DFT results

gas-phase dissociative electron attachment e⁻ + SiEtF3 → SiEtF2 + F⁻; PBE0-D3(BJ)//ωB97X-D3(BJ) (remark: not checked against measurements); thermochemical threshold energy at 0 K: 3.54 eV
gas-phase dissociative ionization e⁻ + ZrCp(NMe2) → ZrCp⁺ + NMe2 + 2 e⁻; ωB97M-V//ωB97X-D3(BJ) (remark: not checked against measurements); thermochemical threshold energy at 0 K: 9.16 eV
gas-phase electron-impact dissociative ionization CF2BrI + e⁻ → I⁺ + CF2Br + 2e⁻; CCSD(T)//ωB97X-D3(BJ); thermochemical threshold energy at 0 K: 12.29 eV
gas-phase ion-pair formation e⁻ + ScH(vinyl)2 → Sc(vinyl)2⁺ + H⁻ + e⁻; B2GP-PLYP-D3(BJ)//ωB97X-D3(BJ) (remark: not checked against measurements); thermochemical threshold energy at 0 K: 8.17 eV
the gas-phase dissociative electron attachment e⁻ + HfEt(NMe2)2 → Hf(NMe2)2⁻ + C2H5; r2SCAN-D4//ωB97X-D3(BJ) (remark: not checked against measurements); thermochemical threshold energy at 0 K: 2.66 eV
electron ionization of gaseous ReI with loss of a neutral iodine atom to leave Re⁺ + 2e⁻; r2SCAN-D4//ωB97X-D3(BJ) (remark: not checked against measurements; includes a large, rough spin-orbit shift; a ground state's spin is unsure); thermochemical threshold energy at 0 K: 9.89 eV
neutral loss of CO on electron ionization of gaseous W(CO)5 (products: W(CO)4⁺ + CO + 2 e⁻); PBE0-D3(BJ)//ωB97X-D3(BJ) (remark: not checked against measurements); thermochemical threshold energy at 0 K: 10.25 eV
dissociative electron attachment to gas-phase CCl2BrI yielding CCl2Br⁻ + I; CCSD(T)//ωB97X-D3(BJ) (remark: not checked against measurements); thermochemical threshold energy at 0 K: -0.55 eV
gas-phase DEA reaction e⁻ + CF → C + F⁻; PBE0-D3(BJ)//ωB97X-D3(BJ) (remark: not checked against measurements); thermochemical threshold energy at 0 K: 2.53 eV
gas-phase dissociative ionization e⁻ + HNsBu2 → NsBu2 + H⁺ + 2 e⁻, parent molecule: di-sec-butylamine; ωB97M-V//ωB97X-D3(BJ); thermochemical threshold energy at 0 K: 17.36 eV
the gas-phase dissociative ionization e⁻ + BF2(NH3) → BF(NH3)⁺ + F + 2 e⁻; r2SCAN-D4//ωB97X-D3(BJ) (remark: not checked against measurements); thermochemical threshold energy at 0 K: 12.70 eV
the gas-phase dissociative ionization e⁻ + SiMe3I → SiMe3 + I⁺ + 2 e⁻; B2GP-PLYP-D3(BJ)//ωB97X-D3(BJ) (remark: not checked against measurements); thermochemical threshold energy at 0 K: 13.78 eV
the gas-phase dissociative electron attachment e⁻ + GaH2(NEt2) → GaH(NEt2) + H⁻; r2SCAN-D4//ωB97X-D3(BJ) (remark: not checked against measurements); thermochemical threshold energy at 0 K: 2.66 eV
electron-impact ion-pair formation from gas-phase SiF2(NH2) giving SiF(NH2)⁺ and F⁻; B2GP-PLYP-D3(BJ)//ωB97X-D3(BJ) (remark: not checked against measurements); thermochemical threshold energy at 0 K: 10.41 eV
the gas-phase ion-pair formation e⁻ + WSF3 → WF3⁺ + S⁻ + e⁻; r2SCAN-D4//ωB97X-D3(BJ) (remark: not checked against measurements; a ground state's spin is unsure); thermochemical threshold energy at 0 K: 11.42 eV
the gas-phase dissociative electron attachment e⁻ + Mo(MeCp)(CO) → Mo(CO) + MeCp⁻; B2GP-PLYP-D3(BJ)//ωB97X-D3(BJ) (remark: not checked against measurements; a ground state's spin is unsure; spin-contaminated); thermochemical threshold energy at 0 K: 2.90 eV